Task: estimate the SG4 result for a neutral Sn-on-Zr antisite in HfZrSnN (space group P-6m2) (32-atom cell).
Answer: near-Fermi-level density of states (DOS, window half-width ≈ 0.4 eV) 0.441 states/eV per atom

Task: estimate the vdW-DF-cx result for the (110) face of CuNiRhZn (space group F-43m, no. 216) (thickness t = 10.2 Å) (remark: doubtful: the cells may be in different spin or electronic states, so their differences needn't come from the stated change).
Answer: near-Fermi-level density of states (DOS, window half-width ≈ 0.2 eV) 1.374 states/eV per atom

Task: estimate the PBEsol result for a Zn_Cu center in Al2CuNb (space group P4/mmm, no. 123) (site fraction 1/8).
Answer: near-Fermi-level density of states (DOS, window half-width ≈ 0.4 eV) 0.274 states/eV per atom

Q: What does PBEsol give for a Sc_Pd center in Cu3Au-type Pd3Sn (site fraction 1/24)?
A: The substitutional energy is -1.07 eV.

Task: estimate the LDA (VWN) result for the (11-20) face of InZr2 (space group P6_3/mmc, no. 194) (thickness t = 10.0 Å).
Answer: near-Fermi-level density of states (DOS, window half-width ≈ 0.2 eV) 1.280 states/eV per atom

Q: What does PBEsol give for the (10-10) face of CoNi3Pt2 (space group P-3m1, no. 164) (thickness t = 6.8 Å)?
A: The workfunction is 5.21 eV.

Q: What does r2SCAN give for a (100) film of Ni4Pd4Rh (thickness: approx. 8 Å, indexing: ordered cell, substitution: Pt for outermost Ni)?
A: The near-Fermi-level density of states (DOS, window half-width ≈ 0.2 eV) is 0.909 states/eV per atom, the spin polarization P close to the Fermi level is -53.67 % and the largest local spin magnetic moment μ_spin is 1.263 Bohr magnetons.

Q: What does HSE06 give for AlAu3Ba2Zn4 (space group P-4m2, no. 115)?
A: The near-Fermi-level density of states (DOS, window half-width ≈ 0.4 eV) is 0.426 states/eV per atom.

Q: What does TPSSh give for a Ti_Pb⁰ center (site 2 of 3) in O9Pb3TiZr2 (space group P3m1, no. 156) (30-atom host supercell)?
A: The computed largest spacing between adjacent energy levels near the Fermi level is 1.864 eV, the computed gap between the highest occupied and lowest unoccupied levels is 0.000 eV, the total magnetic moment per cell is 2 Bohr magnetons and the largest local spin magnetic moment μ_spin is 1.214 Bohr magnetons.

Task: estimate the HISS result for a (110) film of Al2SbBi (about 9 Å thick, with As for the outermost Bi).
Answer: electron affinity (EA) 4.01 eV

Task: estimate the HSE06 result for the (111) surface of Y6In2N (space group Fm-3m) (22.1 Å film).
Answer: workfunction 3.60 eV

Task: estimate the r2SCAN result for a Ca_Mg center in spinel Mg2O4V (site fraction 1/8).
Answer: near-Fermi-level density of states (DOS, window half-width ≈ 0.4 eV) 0.211 states/eV per atom, spin polarization P close to the Fermi level 99.89 %, total magnetic moment per cell 4 Bohr magnetons and largest local spin magnetic moment μ_spin 0.822 Bohr magnetons

Task: estimate the HSE06+D3(BJ) result for I6Na2Pt (space group R-3, no. 148).
Answer: computed direct band gap 1.974 eV

Q: What does PET-OMat-S (machine-learned potential) give for the (001) surface of Co4Ni (space group Immm) (12.2 Å film)?
A: The surface formation energy is 2.55 J m-2.

Task: estimate the PBEsol result for a Ga_B center (site 2 of 3) in AlB5N6 (space group C2, no. 5) (site fraction 1/20) (remark: doubtful: the cell isn't fully relaxed).
Answer: substitutional energy 2.53 eV

Q: What does LDA give for Zn substituting for Al in PdAl (space group P213) (1 in 16) (remark: doubtful: it includes the strain energy of another functional's geometry)?
A: The substitutional energy is 0.84 eV.